| Compound | Symmetry | Case | Functional | Remark | Result |
|---|---|---|---|---|---|
| alpha-quartz GeO2 | P3121 | Al on Ge's site next to a vacancy of O, charge +1, atom: O with 3 Ge at 1.85 to 2.01 Å, 2.0 Å from the defect | HSE06 ΔSCF on r2SCAN geometries | such values missed their lab check | change in oxygen 1s binding energy from its perfect-crystal value 1.70 eV |
| titanium nitride | Fm-3m | periodically ordered alloy containing 1 Hf_Ti per 8 Ti lattice sites, neutral Ti7HfN8 cell of symmetry Fm-3m | r2SCAN | - | mean a-axis lattice parameter in terms of the host cell 4.276 Å |
| InGaZnO4 (amorphous) | - | reaction Ga-O + CH3OH → Ga-OCH3 + H-O of one molecule with one Ga-O bond, at one 1.84 Å bond picked for a low product, with the attacked Ga bonded to 4 O, and the leaving O to 2 Ga and 1 Zn at angles of 111° and 123° to the bond, at the transition state | r2SCAN+rVV10 | a learned potential made the glass; other bonds change too | QTAIM charge of the attacked Ga center 1.90 e; q_Bader(leaving O) -1.32 e; QTAIM charge of the molecule's O atom -1.25 e; partial charge (Bader) on the transferred H 0.64 e |
| amorphous Ga2O3 | - | Ga atom (neighbours O at 1.84, 1.84, 1.92, 1.94 and 2.10 Å; nearest metal Ga at 2.91 Å; 4.92 Å from the defect) at an O vacancy holding one H (charge 0; as H on metal; the missing O was bonded to 3 Ga; nearest metals Ga at 1.9 Å, Ga at 2.1 Å, Ga at 2.3 Å, Ga at 3.1 Å and Ga at 3.1 Å) | r2SCAN | not checked against measurements; a learned potential made the glass; this method's Ga and In couplings were 30 to 70% too small in two measured radicals; the isotropic part lacks core polarization; this form is never the stable one in HSE06 | ⁶⁹Ga isotropic hyperfine coupling constant 170 MHz; principal ⁶⁹Ga hyperfine coupling constant of smallest magnitude 165 MHz; gallium-69 principal hyperfine parameter A of intermediate magnitude 165 MHz; ⁶⁹Ga HFC tensor principal value of greatest magnitude 180 MHz |
| α-alumina | - | Ir substituting for Al (Ir_Al), charge -3, spin 1/2, about C1 symmetry, nucleus: O with 4 Al at 1.84 to 2.02 Å, 2.76 Å from the atom with the most spin | r2SCAN on HSE06 geometries | this charge is never the stable one; in a test radical the isotropic part was over 25% off the all-electron value | ¹⁷O Fermi contact term -81.5 MHz; electron–nuclear dipolar coupling constant T for ¹⁷O (A∥ = A_iso + 2T) -9.67 MHz |
| copper dialuminide | I4/mcm | random substitution of copper by rhodium, Cu-site fraction 9%, overall site fraction 2.9/100 | PBEsol | - | atomic RMSD from ideal lattice sites 0.04 Å; largest principal strain against the perfect crystal at equal volume, in any cell, uncertain by up to 2 points 0.7 % |
| otherwise clean Si0.75Ge0.25(001)-2×1 | - | band of the Si-H stretch of SiH bonded to Ge and two Si (one mode per cell) at the reacting site before the step H* + H* → H2(g) (at the two atoms of one dimer (Si-H and Si-H)), 2.4 nm² cell | rev-vdW-DF2 | - | mean bond length ⟨r⟩ of the stretching bonds 1.506 Å |
| ferroelectric orthorhombic hafnium oxide | - | La-vacancy pair (La_Hf–V_O), charge 0, spin 1/2, on the O site with 3 Hf at a mean 2.10 Å, about C1 symmetry, nucleus: La with 7 O at 2.30 to 2.82 Å, part of the defect, 3.68 Å from the atom with the most spin | r2SCAN on HSE06 geometries | hardly checked against measurements for such a metal; the electron may be partly the host's own; the isotropic part lacks core polarization | isotropic hyperfine constant a_iso of ¹³⁹La 417 MHz; anisotropic ¹³⁹La hyperfine coupling constant b (A∥ = a + 2b) 45.1 MHz |